Calculated properties

formula & symmetry & functional & result \\
\hline
orthorhombic CsHoCdTe₃ & Cmcm, no. 63 & r2SCAN+rVV10 & average Bader volume per Cs atom 39.2 Å3; average Bader volume per Ho atom 17.5 Å3; average Bader volume per Cd atom 22.0 Å3; average Bader volume per Te atom 47.0 Å3 \\
monoclinic C₁₅H₁₄N₂O & P2₁, no. 4 & r2SCAN+rVV10 & oxygen electric field gradient (V_zz) -13.7 ×10²¹ V/m²; η_Q(O) 0.49; modulus of the oxygen nuclear quadrupole coupling e²Qq/h 8.50 MHz; highest nuclear quadrupole resonance frequency of oxygen 2.44 MHz \\